Computed values

Calculations on CoNi₅ (P4/mmm) (-0.8% uniaxial strain along [110]) with r2SCAN+rVV10 yield a density of states within about 0.2 eV of the Fermi level of 1.060 states/eV per atom, a spin polarisation near the Fermi level of -75.69 % and a largest spin moment on one atom of 1.985 μB.

With HSE06, we obtain for MgSn₄Se₅ (R3̄m) (-0.5% biaxial strain in the (0001) plane) a density of states within about 0.2 eV of the Fermi level of 0.020 states/eV per atom, an energy relative to the unstrained cell of 0.353 meV/atom and a mean in-plane stress, positive in tension of -0.422 GPa.

With MS-PBEl, we obtain for Ta2WMoP4 (P3m1) a density of states within about 0.2 eV of the Fermi level of 0.413 states/eV per atom.

With HISS, we obtain for Ti₄Mo₃Cu (Pmmm) a density of states within about 0.2 eV of the Fermi level of 0.803 states/eV per atom.

Calculations on Co₅Pt (Cmmm) with TM yield a density of states within about 0.2 eV of the Fermi level of 1.052 states/eV per atom, a spin polarisation near the Fermi level of -71.50 % and a largest spin moment on one atom of 1.788 μB.

With rVV10, we obtain for PtNiS4 (P2/m) a density of states within about 0.2 eV of the Fermi level of 0.350 states/eV per atom, a shear modulus (Hill average) of 32.00 GPa, a Young's modulus (Hill average) of 80.61 GPa and a Poisson's ratio (Hill average) of 0.259.

With HSE06, we obtain for TiMo₂Cr (P4/mmm) a density of states within about 0.2 eV of the Fermi level of 0.614 states/eV per atom, a mean Fermi velocity of 5.934 10⁵ m/s, a shear modulus (Hill average) of 89.67 GPa, a Young's modulus (Hill average) of 237.7 GPa, an elastic constant C11 of 385.9 GPa and an elastic constant C12 of 182.2 GPa.

Calculations on Sc₂Al (I4/mmm) with revTPSS yield a density of states within about 0.2 eV of the Fermi level of 0.953 states/eV per atom and a mean Fermi velocity of 2.581 10⁵ m/s.

Calculations on Lu₂PtO₂ (I4/mmm) with r2SCAN (remark: doubtful) yield a density of states within about 0.2 eV of the Fermi level of 0.022 states/eV per atom.

Calculations on ZrPdCuSn (F4̄3m) with HSE12s yield a density of states within about 0.2 eV of the Fermi level of 0.302 states/eV per atom, a mean Fermi velocity of 7.632 10⁵ m/s, a shear modulus (Hill average) of 39.30 GPa, a Young's modulus (Hill average) of 107.9 GPa, an elastic constant C11 of 162.4 GPa and an elastic constant C12 of 130.3 GPa.

With PBEsol, we obtain for Hf4ZnGeC2 (P-6m2) (on the lattice of Hf4AuGeC2) (remark: doubtful: the average over energy may be far from the value at the Fermi level itself, and can even change the other way) a density of states within about 0.2 eV of the Fermi level of 0.466 states/eV per atom.

With r2SCAN, we obtain for NbMo₃ (Immm) a density of states within about 0.2 eV of the Fermi level of 0.473 states/eV per atom, a mean Fermi velocity of 7.363 10⁵ m/s, a Drude plasma energy (mean over directions) of 7.601 eV and a resistivity times mean free path, ρλ (mean over directions) of 7.785 10⁻¹⁶ Ω m².

Calculations on Rh₂AgSn (Fm3̄m) with r2SCAN-L yield a density of states within about 0.2 eV of the Fermi level of 0.415 states/eV per atom and a mean Fermi velocity of 5.052 10⁵ m/s.

Calculations on PdNi2Al (P4/mmm) (-0.5% uniaxial strain along [001]) with LDA yield a density of states within about 0.2 eV of the Fermi level of 1.052 states/eV per atom, a mean Fermi velocity of 2.392 10⁵ m/s, a spin polarisation near the Fermi level of -21.15 % and a largest spin moment on one atom of 0.212 μB.

Calculations on AuSb (P21/m) with WC yield a density of states within about 0.2 eV of the Fermi level of 0.417 states/eV per atom and a mean Fermi velocity of 10.52 10⁵ m/s.

With PBEsol, we obtain for Ba₂Al₄Si₃Sn (P4̄m2) a density of states within about 0.2 eV of the Fermi level of 0.371 states/eV per atom, a shear modulus (Hill average) of 21.36 GPa, a Young's modulus (Hill average) of 57.30 GPa, an elastic constant C11 of 73.83 GPa, an elastic constant C12 of 61.83 GPa and an elastic constant C13 of 40.36 GPa.

With HSE06, we obtain for ordered W₀.₇₅Mo₀.₂₅ (Cmmm) a density of states within about 0.2 eV of the Fermi level of 0.340 states/eV per atom and a mean Fermi velocity of 8.472 10⁵ m/s.

Calculations on Ta5Pt (C2/m) with r2SCAN yield a density of states within about 0.2 eV of the Fermi level of 0.601 states/eV per atom.

With HISS, we obtain for Ga₂Se₂Te (Immm) (on the lattice of Sc2Se2Te) a density of states within about 0.2 eV of the Fermi level of 0.205 states/eV per atom.

With HSE06, we obtain for FeRu3Al4 (P4/mmm) a density of states within about 0.2 eV of the Fermi level of 0.313 states/eV per atom, a spin polarisation near the Fermi level of -14.77 %, a shear modulus (Hill average) of 91.87 GPa, a Young's modulus (Hill average) of 216.6 GPa, an elastic constant C11 of 208.5 GPa and an elastic constant C12 of 4.24 GPa.

Calculations on PbGe₂ (P3̄m1) with AM05 yield a density of states within about 0.2 eV of the Fermi level of 0.153 states/eV per atom.

Calculations on GaAlNAs (R3m) with AM05 yield a density of states within about 0.2 eV of the Fermi level of 0.159 states/eV per atom and a mean Fermi velocity of 5.165 10⁵ m/s.

Calculations on CrB-type HfAl with PBEsol yield a density of states within about 0.2 eV of the Fermi level of 0.580 states/eV per atom, a mean Fermi velocity of 4.726 10⁵ m/s, a shear modulus (Hill average) of 77.20 GPa, a Young's modulus (Hill average) of 191.8 GPa, a Poisson's ratio (Hill average) of 0.242 and a longitudinal speed of sound in a polycrystal of 4.959 km/s.

Calculations on Rh₄Ni (I4/m) (at 5 GPa) with HSE06 yield a density of states within about 0.2 eV of the Fermi level of 0.982 states/eV per atom.